{"compound": "SnVO4", "space_group": "Cmmm", "system": "start: HSE06", "method": "DFT (HSE06)", "HSE06 generalized Kohn–Sham gap underlying the G₀W₀ calculation [eV]": 2.83}
{"compound": "HgHf4N3", "space_group": "P63/mmc", "method": "r2SCAN", "calculated band gap Eg [eV]": 0.00}
{"compound": "PbMg8Hg3S12", "space_group": "P1", "method": "r²SCANh", "magnetic moment [Bohr magnetons per atom]": 0.00}
{"compound": "Bi12In3WO28", "space_group": "P1", "system": "(11-1) surface plane", "method": "r2SCAN", "surface energy γ [J m-2]": 0.52}
{"compound": "TlSbTe2", "space_group": "R-3m", "system": "(0001) surface plane, another cut", "method": "r²SCAN+rVV10", "surface energy γ [J m-2]": 0.40}
{"compound": "Sr8Ta15SbO48", "space_group": "P1", "system": "(1-11) surface", "method": "r2SCAN", "surface energy γ [J m-2]": 1.30}
{"compound": "CrV2O5", "space_group": "C2/c", "method": "HSE06", "calculated band gap Eg [eV]": 2.33}
{"compound": "Ta4SiC2", "space_group": "Cmcm", "system": "(130) surface plane", "method": "r2SCAN", "work function [eV]": 4.11}
{"compound": "HfTaC2", "space_group": "R-3m", "system": "(01-18) surface plane", "method": "r2SCAN", "surface energy γ [J m-2]": 1.75}
{"compound": "hexagonal GdSi2", "method": "r2SCAN", "shear elastic modulus [GPa]": 38, "modulus of elasticity in tension [GPa]": 99}
{"compound": "TlCu7In8S16", "space_group": "I-4", "method": "r²SCANh", "density [g/cc]": 4.86, "ΔE vs. competing phases [meV/atom]": 56}
{"compound": "In27SbP26", "space_group": "F-43m", "method": "r2SCAN", "electronic part of the relative permittivity at the r²SCAN level": 9.83}